Calculated properties

In₂AlP₃ (space group P3̄m1, trigonal), P-3m1 order with 17% unlike pairs by LAK (remark: doubtful: it includes the strain energy of another functional's geometry) → total energy minus that of the P3̄m1 configuration in which 33% of pairs are unlike 6.051 meV per atom
BaCa₂F₆ (space group P3̄m1, trigonal), P-3m1 order with 17% unlike pairs by DFT-PBE (remark: doubtful: it includes the strain energy of another functional's geometry) → total energy minus that of the P3̄m1 configuration in which 33% of pairs are unlike -3.966 meV per atom
Pb2GeSe3 (space group P3m1), P3m1 order with 33% unlike pairs by PET-MAD-S 1.6 (machine-learned potential) (remark: doubtful: the cells may differ in a second way, such as a distortion that only some of them made, so their differences needn't come from the stated change) → total energy minus that of the P3̄m1 configuration in which 33% of pairs are unlike 0.266 meV per atom
Sc₂AlN₃ (space group P3̄m1, trigonal), P-3m1 order with 17% unlike pairs by DFT-r2SCAN → total energy minus that of the P3̄m1 configuration in which 33% of pairs are unlike 5.445 meV per atom